DFT results

[LAK on r2SCAN geometries] amorphous In-Ga-Zn oxide (In:Ga:Zn = 1:2:1), O atom (bonded to 1 In and 2 Ga; 3.25 Å from the defect) at interstitial H (charge +1; as a hydroxyl; nearest metals Ga at 2.4 Å, In at 2.6 Å, In at 2.7 Å, In at 2.9 Å and In at 3.0 Å) (remark: such values missed their lab check; a learned potential made the glass): quadrupole coupling C_Q of ¹⁷O = 4.10 MHz
[LAK on r2SCAN geometries] amorphous InGaZnO4, O atom (bonded to 2 In and 1 Ga; 2.50 Å from the defect) at interstitial H (charge -1; as a hydroxyl; nearest metals Zn at 2.4 Å, Ga at 2.4 Å, Zn at 2.7 Å, In at 3.1 Å and In at 3.3 Å) (remark: such values missed their lab check; a learned potential made the glass; metals trap two of the electrons, and in HSE06 such forms are almost never as stable as charge +1; includes a lasting rearrangement of the glass): quadrupole coupling C_Q of ¹⁷O = 3.95 MHz
[LAK on r2SCAN geometries] non-crystalline In2O3, O atom (bonded to 4 In; 3.96 Å from the defect) at an O vacancy (charge +2; the missing O was bonded to 4 In; nearest metals In at 1.9 Å, In at 2.3 Å, In at 2.6 Å, In at 2.8 Å and In at 3.0 Å) (remark: such values missed their lab check; a learned potential made the glass): quadrupole coupling C_Q of ¹⁷O = 1.09 MHz
[HSE06 on r2SCAN geometries] non-crystalline In–Ga–Zn oxide with [In]:[Ga]:[Zn] = 1:1:2, O atom (bonded to 2 Ga and 1 Zn; 2.66 Å from the defect) at an O vacancy (charge 0; the missing O was bonded to 1 Ga and 3 Zn; nearest metals Ga at 1.4 Å, Zn at 1.7 Å, Zn at 2.0 Å, Zn at 2.2 Å and In at 2.9 Å) (remark: such values missed their lab check; a learned potential made the glass): quadrupole coupling C_Q of ¹⁷O = 5.78 MHz
[HSE06 on r2SCAN geometries] amorphous In-Ga-Zn oxide (In:Ga:Zn = 4:1:1), O atom (neighbours Zn at 1.91 Å (which has 4 O), In at 2.10 Å (6 O), In at 2.24 Å (5 O), In at 2.36 Å (6 O); 3.84 Å from the defect) at an O vacancy holding one H (charge -1; as H on metal; the missing O was bonded to 2 In and 2 Ga; nearest metals Ga at 1.8 Å, Ga at 2.2 Å, In at 2.3 Å, In at 2.3 Å and Ga at 3.4 Å) (remark: such values missed their lab check; a learned potential made the glass; the structure isn't a minimum in HSE06; it may ionize in a larger cell; metals trap two of the electrons, and in HSE06 such forms are almost never as stable as charge +1): quadrupole coupling C_Q of ¹⁷O = -4.67 MHz, field-gradient asymmetry η = 0.57
[HSE06 on r2SCAN geometries] non-crystalline In–Ga–Zn oxide with [In]:[Ga]:[Zn] = 4:2:3, O atom (bonded to 2 In and 1 Ga; to 3 In and 1 Ga without the defect; 3.71 Å from the defect) at interstitial H (charge +1; as a hydroxyl; nearest metals Zn at 2.4 Å, In at 2.5 Å, Zn at 2.6 Å, In at 2.7 Å and Ga at 3.0 Å) (remark: such values missed their lab check; a learned potential made the glass): quadrupole coupling C_Q of ¹⁷O = 4.26 MHz
[LAK on r2SCAN geometries] non-crystalline In–Ga–Zn oxide with [In]:[Ga]:[Zn] = 3:1:2, O atom (bonded to 1 In, 1 Ga and 1 Zn at 1.80 to 2.05 Å), quenched sample no. 5, free of defects (remark: such values missed their lab check; a learned potential made the glass): quadrupole coupling C_Q of ¹⁷O = 4.95 MHz
[HSE06 on r2SCAN geometries] amorphous In-Ga mixed oxide with a molar In-to-Ga ratio of 1:1, O atom (bonded to 2 In and 1 Ga; 3.91 Å from the defect) at interstitial H (charge -1; as H on metal; nearest metals Ga at 1.5 Å, In at 1.9 Å, In at 3.1 Å, Ga at 3.2 Å and Ga at 3.2 Å) (remark: such values missed their lab check; a learned potential made the glass; usually not the lowest form at this charge): quadrupole coupling C_Q of ¹⁷O = 5.68 MHz
[HSE06 on r2SCAN geometries] non-crystalline In–Ga–Zn oxide with [In]:[Ga]:[Zn] = 1:3:2, O atom (bonded to 1 In, 1 Ga and 2 Zn; 3.97 Å from the defect) at an O vacancy (charge +2; the missing O was bonded to 1 In, 1 Ga and 1 Zn; nearest metals Zn at 2.4 Å, In at 2.9 Å, Ga at 3.2 Å, Ga at 3.3 Å and Ga at 3.4 Å) (remark: such values missed their lab check; a learned potential made the glass): quadrupole coupling C_Q of ¹⁷O = -2.39 MHz
[r2SCAN] non-crystalline In–Ga–Zn oxide with [In]:[Ga]:[Zn] = 5:1:3, O atom (bonded to 3 In; 3.25 Å from the defect) at an O vacancy (charge 0; the missing O was bonded to 4 In; nearest metals In at 1.8 Å, In at 2.2 Å, In at 2.3 Å, In at 2.5 Å and In at 3.7 Å) (remark: such values missed their lab check; a learned potential made the glass): quadrupole coupling C_Q of ¹⁷O = 4.50 MHz, field-gradient asymmetry η = 0.28
[LAK on r2SCAN geometries] non-crystalline In–Ga–Zn oxide with [In]:[Ga]:[Zn] = 10:1:1, O atom (bonded to 3 In and 1 Ga; 2.65 Å from the defect) at an O vacancy (charge +2; the missing O was bonded to 3 In; nearest metals In at 2.4 Å, In at 2.6 Å, In at 2.9 Å, In at 2.9 Å and Zn at 3.2 Å) (remark: such values missed their lab check; a learned potential made the glass): quadrupole coupling C_Q of ¹⁷O = 3.50 MHz
[LAK on r2SCAN geometries] amorphous In-Ga-Zn oxide (In:Ga:Zn = 2:1:1), O atom (of a hydroxyl; neighbours Ga at 1.94 Å (which has 4 O), Zn at 2.19 Å (5 O), Zn at 2.31 Å (4 O); H at 0.973 Å; 0.97 Å from the defect) at interstitial H (charge +1; as a hydroxyl; nearest metals Zn at 2.4 Å, Ga at 2.5 Å, In at 2.7 Å, Zn at 2.8 Å and Ga at 3.1 Å) (remark: such values missed their lab check; a learned potential made the glass): quadrupole coupling C_Q of ¹⁷O = -6.20 MHz, field-gradient asymmetry η = 0.71